When Ba on Be's site in wurtzite BeO (P63mc) is calculated with DFT-HSE06 (remark: this charge state isn't settled), the distance from the Ba atom to its nearest neighbour, O (charge +2) is 2.18 Å, the displacement of the Ba atom from the lattice site (charge +2) is 0.11 Å, the distance from the Ba atom to its nearest neighbour, O (charge +1) is 2.16 Å, the displacement of the Ba atom from the lattice site (charge +1) is 0.16 Å, the distance from the Ba atom to its nearest neighbour, O (charge 0) is 2.24 Å and the displacement of the Ba atom from the lattice site (charge 0) is 0.13 Å.